Formula & System & Method & Remark & Result \\
\hline
SiH$_2$Cl$_2$* → SiH$_2$Cl* + Cl* on Ni/Si-terminated NiSi(111) with 2.6 preadsorbed PF$_3$ per nm² & slab area 1.16 × 10⁻¹⁴ cm² per cell & harmonic transition-state theory on optB88-vdW//rev-vdW-DF2 & the same calculation in rev-vdW-DF2 missed its lab check on clean surfaces' barriers; the saddle is mainly another motion than the bond's breaking & log10 of the forward rate constant in s⁻¹ (200 °C) 5.5; log10 of the forward rate constant in s⁻¹ (300 °C) 6.6; log10 of the forward rate constant in s⁻¹ (400 °C) 7.4; log10 of the backward rate constant in s⁻¹ (300 °C, per site at unit coverages) -4.9; log10 of the reaction probability per collision from the gas (300 °C, if the layer doesn't block it) -5.6 \\
the reaction AlCl3F* → AlCl3* + F* on Al-terminated D023-ZrAl3(110) & - & harmonic transition-state theory on RPBE//rev-vdW-DF2 & - & log10 of the forward rate constant in s⁻¹ (200 °C) 12.0; log10 of the forward rate constant in s⁻¹ (300 °C) 12.1; log10 of the forward rate constant in s⁻¹ (400 °C) 12.3; log10 of the backward rate constant in s⁻¹ (300 °C, per site at unit coverages) 8.9 \\
dissociation of adsorbed CH$_3$OH into adsorbed CH$_3$ and adsorbed OH on Rh(211) bearing 1.7 acetylacetonate ligands per nm² & 1.78 nm² cell, acac: acetylacetonate & harmonic transition-state theory on optB88-vdW//rev-vdW-DF2 & the same calculation in rev-vdW-DF2 missed its lab check on clean surfaces' barriers & log10 of the forward rate constant in s⁻¹ (200 °C) -3.4; log10 of the forward rate constant in s⁻¹ (300 °C) -0.6; log10 of the forward rate constant in s⁻¹ (400 °C) 1.5; log10 of the backward rate constant in s⁻¹ (300 °C, per site at unit coverages) -6.6; log10 of the reaction probability per collision from the gas (300 °C, if the layer doesn't block it) -8.0 \\
dissociation of adsorbed MoI$_4$ into MoI$_3$* and I* on Si-terminated Mo$_5$Si$_3$(110) & - & harmonic transition-state theory on r2SCAN+rVV10//rev-vdW-DF2 & the same calculation in rev-vdW-DF2 missed its lab check on barriers; it probably has a faster way to split; only an estimate, as no saddle converged & log10 of the forward rate constant in s⁻¹ (200 °C) 10.0; log10 of the forward rate constant in s⁻¹ (300 °C) 10.4; log10 of the forward rate constant in s⁻¹ (400 °C) 10.7; log10 of the backward rate constant in s⁻¹ (300 °C, per site at unit coverages) -11.1; log10 of the reaction probability per collision from the gas (300 °C) 0.0 \\
formation of NH$_2$NH* and H* from N$_2$H$_4$* on the Ir(111) slab with EtCp preadsorbed at a surface density of 1.9 nm⁻² & slab area 1.61 × 10⁻¹⁴ cm² per cell & harmonic transition-state theory on optB88-vdW//rev-vdW-DF2 & the same calculation in rev-vdW-DF2 missed its lab check on clean surfaces' barriers & log10 of the forward rate constant in s⁻¹ (200 °C) 4.7; log10 of the forward rate constant in s⁻¹ (300 °C) 5.9; log10 of the forward rate constant in s⁻¹ (400 °C) 6.8; log10 of the backward rate constant in s⁻¹ (300 °C, per site at unit coverages) 6.2 \\
reaction Ni(CH$_2$CHCH$_2$)$_2$* → Ni(CH$_2$CHCH$_2$)* + CH$_2$CHCH$_2$* on the Al/Ni termination of NiAl(110) precovered by CH$_3$ at 6.4 per nm² & slab area 0.94 × 10⁻¹⁴ cm² per cell & harmonic transition-state theory on r2SCAN+rVV10//rev-vdW-DF2 & the same calculation in rev-vdW-DF2 missed its lab check on clean surfaces' barriers; the barrier may be far too high, as the path may not begin at the reactant's lowest pose; the layer rearranges into a higher form than its reference, and a lower one may exist; may be too fast, as any rise to the separated fragments isn't counted & log10 of the forward rate constant in s⁻¹ (200 °C) 0.0; log10 of the forward rate constant in s⁻¹ (300 °C) 2.1; log10 of the forward rate constant in s⁻¹ (400 °C) 3.5; log10 of the reaction probability per collision from the gas (300 °C, if the layer doesn't block it) -9.4 \\
the reaction Si2H6* → SiH3SiH2* + H* on Si-terminated tetragonal WSi2(112) precovered with 6.4 Br per nm² & 1.24 nm² cell & harmonic transition-state theory on rev-vdW-DF2 & this method missed its lab check on clean surfaces' barriers; the surface itself rearranges; the layer has a lower arrangement that the search missed; the saddle has no imaginary mode on a rigid slab; the saddle is mainly another motion than the bond's breaking & log10 of the forward rate constant in s⁻¹ (200 °C) 0.6; log10 of the forward rate constant in s⁻¹ (300 °C) 2.5; log10 of the forward rate constant in s⁻¹ (400 °C) 3.8 \\
the reaction MoO2(acac)2* → MoO2(acac)* + acac* on Mo(321) precovered with 7.8 O per nm² & 1.67 nm² cell, acac: acetylacetonate & harmonic transition-state theory on optB88-vdW//rev-vdW-DF2 & the same calculation in rev-vdW-DF2 missed its lab check on clean surfaces' barriers; DFT didn't follow the whole path; may be too fast, as any rise to the separated fragments isn't counted & log10 of the forward rate constant in s⁻¹ (200 °C) 2.3; log10 of the forward rate constant in s⁻¹ (300 °C) 4.1; log10 of the forward rate constant in s⁻¹ (400 °C) 5.5; log10 of the reaction probability per collision from the gas (300 °C, if the layer doesn't block it) 0.0 \\